DFT results

Task: estimate the MACE-MPA-0+D3(BJ) (machine-learned potential) result for GaAl6P7 (space group Cm).
Answer: Voigt–Reuss–Hill shear modulus 43.15 GPa, polycrystalline Young's modulus (Hill) 113.1 GPa, VRH Poisson's ratio 0.310, hardness (Vickers, empirical estimate) 6.516 GPa, isotropic aggregate V_P 7.707 km s⁻¹ and polycrystalline transverse sound velocity 4.045 km s⁻¹

Q: What does LDA give for F4 Ni3 O2 (space group Pmn2_1) (remark: not the ground state)?
A: The theoretical bandgap energy is 0.00 eV.